compound  symmetry  theory  remark  excess enthalpy over a mechanical mixture of Ima2 HfSiO₄ and Ima2 HfGeO₄ [meV/atom]
Hf₂SiGeO₈  No. 8  GGA-PBE  doubtful: the cell and its end members may not have kept one structure  0.990